With r2SCAN meta-GGA, we obtain for a neutral Ag vacancy in Sc4AuAg2In (R-3m) (32-atom cell, from the pure elements) a formation energy of 1.2 eV.

Calculations on Ga3Al4P4As3 (R3m) with r2SCAN meta-GGA yield a lattice constant a of 3.926 Å and a lattice constant c of 67.38 Å.

Calculations on nickel on the cobalt site in CoAuSn6 (R-3) (1 of 4 replaced) with r2SCAN meta-GGA yield a lattice constant a of 6.420 Å, a lattice constant c of 16.10 Å, a mean distance from the doped site to its 6 nearest neighbours of 2.526 Å and a change in volume per atom of -0.050 %.

Calculations on KNaCu2Te2 (11-20) (P-3m1) (4.4 Å thick film) with DFT (PBEsol) yield an electron affinity of 2.2 eV.

Calculations on Pt2Co3Ni2Al7 (P2/m) with HSE12 yield a density of states within about 0.4 eV of the Fermi level of 0.156 states/eV per atom, a spin polarisation near the Fermi level of 16.56 % and a largest spin moment on one atom of 1.581 μB.

With HSE06 hybrid DFT, we obtain for HfZr2C3 (10-10) (P-3m1) (5.7 Å thick film) a density of states within about 0.2 eV of the Fermi level of 0.281 states/eV per atom.

With r2SCAN meta-GGA, we obtain for MnO (R-3m) (under -3.6% of biaxial strain in the (0001) plane) a largest spin moment on one atom of 4.417 μB. Experimentally, unstrained MnO (NaCl type, rhombohedrally distorted, R-3m) has an ordered moment of 4.7 μB (for Mn).

With HSE06 hybrid DFT, we obtain for tetrapalladium sulfide (P-421c) a density of states within about 0.4 eV of the Fermi level of 0.375 states/eV per atom.

With r2SCAN meta-GGA, we obtain for Sc2Te (100) (C2/m) (22.5 Å thick film) a density of states within about 0.2 eV of the Fermi level of 0.892 states/eV per atom.

Calculations on a neutral In vacancy in Hf3Rh4In (R-3m) (32-atom cell, from the pure elements) with MACE-MPA-0 (machine-learned potential) yield a formation energy of 1.7 eV.

With SevenNet-l3i5 (machine-learned potential), we obtain for Rh4Ni (I4/m) a formation energy of 0.1 eV/atom.

With r2SCAN+SOC, we obtain for Zr3Nb2N5 (C2/m) a volume of 12 Å³/atom.